Calculated properties

At the transition-state theory on optB88-vdW//r2SCAN+rVV10 level, the reaction Si(OH)(OtBu)3 → C12H27O4Si* + H* (by C-H scission; Si(OH)(OtBu)3 = tris(tert-butoxy)(hydroxy)silane) on bare Cu(111) (1.48 nm² cell, gas at 10 Pa) (remark: r2SCAN+rVV10 missed its lab check on sticking probabilities; with estimated vibrations) shows a log k (base 10, k in s⁻¹) for the surface reaction from the adsorbed state at 250 °C of -1.5. According to transition-state theory on optB88-vdW//r2SCAN+rVV10, the reaction [C6H5O3P]H* + MoCl5 → [C6H5O3P]MoCl4* + HCl at a full inhibitor layer of phenylphosphonic acid (bound by PhPO3H2 + OH* → PC6H6O3* + H2O; 3.6 per nm²), less one molecule per cell, on amorphous Al$_2$O$_3$ with 7.2 OH per 100 Å² of surface (1.11 nm² slab cell, gas phase at 10 Pa) (remark: not checked against measurements; an unconfirmed saddle; one patch of a glass that a learned potential made; the reference layer relaxed to a lower form; the slab has a lower form; with estimated vibrations) has a log k (base 10, k in s⁻¹) for the surface reaction from the adsorbed state at 400 °C of -1.3. At the transition-state theory on rev-vdW-DF2//r2SCAN+rVV10 level, the reaction [C4H7O]* + HfCp2Me2 → Me* + [C4H7O]Hf(C5H5)2Me* (HfCp2Me2 = bis(cyclopentadienyl)dimethylhafnium) at a full inhibitor layer of butanal (bound by butanal → C4H7O* + ½ H2; 3.8 per nm²), less one molecule per cell, on bare Ru(0001) (1.57 nm² cell, gas at 10 Pa) (remark: not checked against measurements; from a constrained structure, not a true saddle; with estimated vibrations) shows a log k (base 10, k in s⁻¹) for the surface reaction from the adsorbed state at 250 °C of 10.7. At the transition-state theory on optB88-vdW//r2SCAN+rVV10 level, the reaction O-[C3H9Si]* + GaMe3 → O-GaMe2* + [C3H9Si]Me (GaMe3 = trimethylgallium) at a full inhibitor layer of (dimethylamino)trimethylsilane (bound by SiMe3(NMe2) + H* → SiC3H9* + C2H7N; 2.5 per nm²), less one molecule per cell, on amorphous HfO$_2$ with 6.7 OH per 100 Å² of surface (1.19 nm² slab cell, gas phase at 10 Pa) (remark: not checked against measurements; one patch of a glass that a learned potential made; with estimated vibrations) shows a log k (base 10, k in s⁻¹) for the surface reaction from the adsorbed state at 250 °C of -10.0. At the transition-state theory on rev-vdW-DF2//r2SCAN+rVV10 level, the reaction O-H* + HfCl4 → O-HfCl3* + HCl at a full inhibitor layer of ethanol (bound by EtOH + OH* → C2H5O* + H2O; 3.4 per nm²) on amorphous MoO3 with 4.1 OH per nm² (a model of molybdenum's native oxide) (1.46 nm² cell, gas at 10 Pa) (remark: not checked against measurements; from a constrained structure, not a true saddle; one patch of a glass that a learned potential made; with estimated vibrations) shows a log k (base 10, k in s⁻¹) for the surface reaction from the adsorbed state at 250 °C of 3.7. According to transition-state theory on rev-vdW-DF2//r2SCAN+rVV10, the reaction SiMe3(NMe2) → SiMe3* + NMe2* (opening one of the surface's Si-O bonds; SiMe3(NMe2) = (dimethylamino)trimethylsilane) on OCH$_3$-covered SiO$_2$(101) in the α-cristobalite phase with an areal density of 4.9 OCH$_3$/nm² (1.63 nm² slab cell, gas phase at 10 Pa) (remark: this method missed its lab check on sticking probabilities; a higher saddle may lie on the way; a lower, reacted state exists; an unconfirmed saddle; from a constrained structure, not a true saddle; with estimated vibrations) has a log k (base 10, k in s⁻¹) for the surface reaction from the adsorbed state at 250 °C of -22.0. According to transition-state theory on HSE06-D3(BJ)//r2SCAN+rVV10, the reaction Si-H* + Si3H8 → Si-SiH2(SiH3)* + SiH4 on Si(110), with one H on each top Si atom (1.25 nm² cell, gas at 10 Pa) (remark: r2SCAN+rVV10 missed its lab check on sticking probabilities; with estimated vibrations) has a log k (base 10, k in s⁻¹) for the surface reaction from the adsorbed state at 250 °C of -10.8. According to transition-state theory on optB88-vdW//r2SCAN+rVV10, the reaction HfCpCl3 → Hf(C5H5)Cl2* + Cl* (HfCpCl3 = trichloro(cyclopentadienyl)hafnium) at a full inhibitor layer of butanethiol (bound by BuSH → C4H9S* + ½ H2; 6.1 per nm²), less one molecule per cell, on W (110), bare (1.48 nm² slab cell, gas phase at 10 Pa) (remark: not checked against measurements; from a constrained structure, not a true saddle; the inhibitors move aside, over an unknown barrier; the reference layer relaxed to a lower form; the top may be a constrained point on the way into the layer; with estimated vibrations) has a log k (base 10, k in s⁻¹) for the surface reaction from the adsorbed state at 250 °C of -6.8. According to transition-state theory on rev-vdW-DF2//r2SCAN+rVV10, the reaction Ru(tmm)(CO)3 → Ru(tmm)(CO)2* + CO (Ru(tmm)(CO)3 = tricarbonyl(trimethylenemethane)ruthenium) at a full inhibitor layer of aniline (bound by aniline + OH* → C6H6N* + H2O; 4.3 per nm²) on amorphous InGaZnO$_4$ with 6.9 OH per 100 Å² of surface (1.16 nm² slab cell, gas phase at 10 Pa) (remark: not checked against measurements; from a constrained structure, not a true saddle; one patch of a glass that a learned potential made; the slab has a lower form; with estimated vibrations) has a log k (base 10, k in s⁻¹) for the surface reaction from the adsorbed state at 250 °C of -30.7. At the transition-state theory on rev-vdW-DF2//r2SCAN+rVV10 level, the reaction [C6H6N]* + Mo(cht)(CO)3 → [C6H6N]Mo(cht)(CO)2* + CO (Mo(cht)(CO)3 = tricarbonyl(cycloheptatriene)molybdenum) at a full inhibitor layer of aniline (bound by aniline → C6H6N* + ½ H2; 4.5 per nm²) on pristine (100) surface of TiN (1.78 nm² slab cell, gas phase at 10 Pa) (remark: not checked against measurements; from a constrained structure, not a true saddle; with estimated vibrations) shows a log k (base 10, k in s⁻¹) for the surface reaction from the adsorbed state at 250 °C of -40.7. At the transition-state theory on rev-vdW-DF2//r2SCAN+rVV10 level, the reaction [C4H10O3P]* + Mo(PhEt)2 → [C4H10O3P]Mo(PhEt)* + PhEt (Mo(PhEt)2 = bis(ethylbenzene)molybdenum) at a full inhibitor layer of butylphosphonic acid (bound by BuPO3H2 → PC4H10O3* + ½ H2; 5.9 per nm²), less one molecule per cell, on Mo (110), bare (1.54 nm² slab cell, gas phase at 10 Pa) (remark: not checked against measurements; from a constrained structure, not a true saddle; its electronic state is in doubt; the reference layer relaxed to a lower form; with estimated vibrations) shows a log k (base 10, k in s⁻¹) for the surface reaction from the adsorbed state at 250 °C of -38.7. According to transition-state theory on optB88-vdW//r2SCAN+rVV10, the reaction MoO2Br* + H2 → MoHOBr(OH)* on disordered RuO2 layer on Ru(0001), with 3.8 OH per nm² (a model of ruthenium's native oxide), carrying the product of O-H* + MoO2Br2 → O-MoO2Br* + HBr (1.57 nm² cell, gas at 10 Pa) (remark: not checked against measurements; its electronic state is in doubt; one patch of a glass that a learned potential made; with estimated vibrations) has a log k (base 10, k in s⁻¹) for the surface reaction from the adsorbed state at 250 °C of -2.1.